{"compound": "Ti5Si3", "space_group": "P63/mcm", "system": "interstitial N next to a vacancy of Ti, vacancy on the 4d Ti site", "method": "RPBE", "remark": "not checked against measurements; a lower pair with a displaced host atom isn't counted; only metastable, as the same atoms are lower as a pair", "ΔEf relative to the most stable N site (Ti-rich limit set by E_f = 0 for a native defect) [eV]": 6.51, "ΔEf relative to the most stable N site (Si-rich limit set by E_f = 0 for a native defect) [eV]": 5.08, "formation energy relative to the most stable N site, at the midpoint of the chemical potential range [eV]": 5.79}
{"compound": "CuAl₂ (copper dialuminide)", "space_group": "I4/mcm", "system": "vacancy–N complex (V(Cu)–Nᵢ)", "method": "PBEsol", "remark": "not checked against measurements", "ΔEf relative to the most stable N site (Cu-rich limit set by E_f = 0 for a native defect) [eV]": 1.13, "ΔEf relative to the most stable N site (Al-rich limit set by E_f = 0 for a native defect) [eV]": 0.24, "formation energy relative to the most stable N site, at the midpoint of the chemical potential range [eV]": 0.68}
{"compound": "Al₅Mo", "space_group": "R-3c", "system": "vacancy–N complex (V(Mo)–Nᵢ)", "method": "PBEsol", "remark": "not checked against measurements; probably only metastable against splitting into two defects", "ΔEf relative to the most stable N site (Al-rich limit set by E_f = 0 for a native defect) [eV]": 0.63, "ΔEf relative to the most stable N site (Mo-rich limit set by E_f = 0 for a native defect) [eV]": 3.20, "formation energy relative to the most stable N site, at the midpoint of the chemical potential range [eV]": 1.91}